crystal	symmetry	experiment	theory	result
Sc2OI3	C2/m	-	r²SCAN+rVV10	density ρ 4.66 g cm⁻³; signed distance to the hull of all other phases (positive above) 7 meV/atom; E_coh 4.67 eV/atom
CrTiTe4	C2/m, No. 12	-	r²SCAN	density ρ 6.04 g cm⁻³; signed distance to the hull of all other phases (positive above) 16 meV/atom; E_coh 3.47 eV/atom; DOS at EF 0.37 per eV per atom
CsDyZnTe3	Cmcm, No. 63	density 5.803 g/cm³ (orthorhombic, 153 K, calculated from X-ray cell)	r²SCAN	density ρ 5.60 g cm⁻³; signed distance to the hull of all other phases (positive above) -25 meV/atom
CaPtIn2	Cmcm, No. 63	-	optB86b-vdW	density ρ 8.56 g cm⁻³; signed distance to the hull of all other phases (positive above) -43 meV/atom; DOS at EF 0.43 per eV per atom
CuS2	Pnnm, No. 58	CuS2 (pyrite type, Pa-3): density 4.24 g/cm³	r²SCAN	density ρ 4.32 g cm⁻³; signed distance to the hull of all other phases (positive above) 7 meV/atom; E_coh 3.46 eV/atom; DOS at EF 0.42 per eV per atom
BiRhTe	P213	BiRhTe (pyrite type): density 10.61 g/cm³ (298 K, X-ray density)	r²SCAN	density ρ 10.31 g cm⁻³; signed distance to the hull of all other phases (positive above) -73 meV/atom; E_coh 3.75 eV/atom
PmSe	Fm-3m, No. 225	-	r²SCAN+rVV10	density ρ 7.25 g cm⁻³; signed distance to the hull of all other phases (positive above) -78 meV/atom; DOS at EF 0.48 per eV per atom
Cu3InTe4	P-4m2, No. 115	-	r²SCAN	density ρ 6.16 g cm⁻³; signed distance to the hull of all other phases (positive above) 35 meV/atom; E_coh 3.09 eV/atom; DOS at EF 0.46 per eV per atom
ZrGeTe4	Cmc21, No. 36	-	rev-vdW-DF2	density ρ 6.30 g cm⁻³; signed distance to the hull of all other phases (positive above) -5 meV/atom
kappa-Zr9Mo4Co	-	-	r²SCAN	density ρ 7.46 g cm⁻³; signed distance to the hull of all other phases (positive above) 6 meV/atom; E_coh 5.70 eV/atom; DOS at EF 0.91 per eV per atom
Rb6Mn3Cl14	P3	-	r²SCAN+U	density ρ 2.52 g cm⁻³; signed distance to the hull of all other phases (positive above) 39 meV/atom
AgCdSb	F-43m, No. 216	-	r²SCAN+rVV10	density ρ 7.98 g cm⁻³; signed distance to the hull of all other phases (positive above) 70 meV/atom; E_coh 2.42 eV/atom; DOS at EF 0.28 per eV per atom
ErVO3	Pnma, No. 62	-	r²SCAN+U	density ρ 8.05 g cm⁻³; signed distance to the hull of all other phases (positive above) -36 meV/atom
Mg2TaAlB8	P6/mmm, No. 191	-	r²SCAN	density ρ 5.21 g cm⁻³; signed distance to the hull of all other phases (positive above) 15 meV/atom; E_coh 5.71 eV/atom; DOS at EF 0.16 per eV per atom
Ti2Ag5	I4/mmm	-	r²SCAN	density ρ 8.77 g cm⁻³; signed distance to the hull of all other phases (positive above) 4 meV/atom; E_coh 3.41 eV/atom; DOS at EF 0.31 per eV per atom
NiSi3P4	I-42m, No. 121	-	r²SCAN+rVV10	density ρ 3.22 g cm⁻³; signed distance to the hull of all other phases (positive above) -18 meV/atom; E_coh 4.50 eV/atom
Ca3LaCr2Ti2O12	P1	-	r²SCAN+U	density ρ 4.83 g cm⁻³; signed distance to the hull of all other phases (positive above) 14 meV/atom
LaSc2S4	Pnma, No. 62	-	r²SCAN	density ρ 3.99 g cm⁻³; signed distance to the hull of all other phases (positive above) 8 meV/atom; E_coh 5.72 eV/atom; DOS at EF 0.42 per eV per atom
Hf4PdC3	P63/mmc, No. 194	-	r²SCAN+rVV10	density ρ 12.73 g cm⁻³; signed distance to the hull of all other phases (positive above) 52 meV/atom; E_coh 7.77 eV/atom; DOS at EF 0.37 per eV per atom
Pt3Te2	R32	-	r²SCAN	density ρ 13.12 g cm⁻³; signed distance to the hull of all other phases (positive above) 42 meV/atom; E_coh 4.58 eV/atom; DOS at EF 0.31 per eV per atom
high-BaSi2O5	-	BaSi2O5 (sanbornite (β, orthorhombic), Pnma): density 3.7 g/cm³	r²SCAN	density ρ 3.72 g cm⁻³; signed distance to the hull of all other phases (positive above) -3 meV/atom; E_coh 6.37 eV/atom
MgCrTi(PO4)3	R3c, No. 161	-	r²SCAN+U	density ρ 3.17 g cm⁻³; signed distance to the hull of all other phases (positive above) 4 meV/atom
BaNbS3	P63/mmc, No. 194	-	r²SCAN	density ρ 4.57 g cm⁻³; signed distance to the hull of all other phases (positive above) 18 meV/atom; E_coh 5.21 eV/atom; DOS at EF 0.27 per eV per atom
LiYMo2O8	P-1, No. 2	LiYMo2O8 (scheelite, I41/a): density 4.67 g/cm³ (single crystal)	r²SCAN	density ρ 4.44 g cm⁻³; signed distance to the hull of all other phases (positive above) 7 meV/atom; E_coh 5.91 eV/atom
Ag3PSe4	I-42m	-	r²SCAN+rVV10	density ρ 5.64 g cm⁻³; signed distance to the hull of all other phases (positive above) 41 meV/atom; E_coh 3.09 eV/atom
MgZnSnO4	Imma, No. 74	-	r²SCAN	density ρ 5.64 g cm⁻³; signed distance to the hull of all other phases (positive above) -8 meV/atom; E_coh 4.68 eV/atom
K2CdSnO4	C2, No. 5	-	r²SCAN	density ρ 4.34 g cm⁻³; signed distance to the hull of all other phases (positive above) 44 meV/atom
Ba2Zn	I4/mmm, No. 139	-	vdW-DF3-opt2	density ρ 4.59 g cm⁻³; signed distance to the hull of all other phases (positive above) -11 meV/atom; DOS at EF 1.16 per eV per atom
ThGeTe	I4/mmm	ThGeTe (tetragonal): density 8.97 g/cm³ (powder, X-ray density)	r²SCAN+rVV10	density ρ 8.84 g cm⁻³; signed distance to the hull of all other phases (positive above) 9 meV/atom; E_coh 5.46 eV/atom; DOS at EF 0.20 per eV per atom
Na2CaBi2Nb4O15	Cmc21	-	r²SCAN	density ρ 6.02 g cm⁻³; signed distance to the hull of all other phases (positive above) -5 meV/atom; E_coh 5.81 eV/atom
CuBeGaSe3	Cm, No. 8	-	r²SCAN	density ρ 5.20 g cm⁻³; signed distance to the hull of all other phases (positive above) 27 meV/atom; E_coh 3.69 eV/atom
SmTi4N6	C2/m, No. 12	-	r²SCAN	density ρ 5.61 g cm⁻³; signed distance to the hull of all other phases (positive above) 248 meV/atom; DOS at EF 0.22 per eV per atom